At the harmonic transition-state theory on r²SCAN+rVV10//rev-vdW-DF2 level, SiHCl3* → SiCl3* + H* on F-precovered, Si-terminated NbSi2(10-12) (16.3 F/nm²) (1.53 nm² surface supercell) (remark: the same calculation in rev-vdW-DF2 missed its lab check on clean surfaces' barriers; the layer has a lower arrangement that the search missed; the barrier may be too high, as the path starts above the reactants' lowest state; the surface itself rearranges; the layer rearranges into a higher form than its reference, and a lower one may exist; may include a further rebuilding of the surface; may be too fast, as any rise to the separated fragments isn't counted) shows a log₁₀ of the reaction probability per gas-surface collision at 300 °C, without blocking by the layer of -31.7. According to harmonic transition-state theory on r²SCAN+rVV10//rev-vdW-DF2, IrCl(CO)3* → Ir(CO)3* + Cl* on Al/Ir-terminated IrAl(110) with 3.9 preadsorbed C2H5 per nm² (1.02 nm² surface supercell) (remark: the same calculation in rev-vdW-DF2 missed its lab check on clean surfaces' barriers; the saddle has no imaginary mode on a rigid slab; any barrier to entering the layer is left out; may be too fast, as any rise to the separated fragments isn't counted) has a log₁₀ of the reaction probability per gas-surface collision at 300 °C, without blocking by the layer of 0.0. According to harmonic transition-state theory on rev-vdW-DF2, the reaction SiH3CH3* → CH3* + SiH3* on Co/Si-terminated CoSi(100) precovered with 8.5 Cl per nm² (1.17 nm² cell) (remark: this method missed its lab check on clean surfaces' barriers; the saddle has no imaginary mode on a rigid slab; the layer rearranges into a higher form than its reference, and a lower one may exist) has a log₁₀ of the reaction probability per gas-surface collision at 300 °C, without blocking by the layer of -27.2. At the harmonic transition-state theory on RPBE//rev-vdW-DF2 level, the reaction Ir(MeCp)(chd)* → Ir(chd)* + (MeCp)* on Ir(111) precovered with 5.6 CO per nm² (1.61 nm² cell, chd: 1,3-cyclohexadiene) (remark: any barrier to entering the layer is left out; DFT didn't follow the whole path) shows a log₁₀ of the reaction probability per gas-surface collision at 300 °C, without blocking by the layer of -26.5.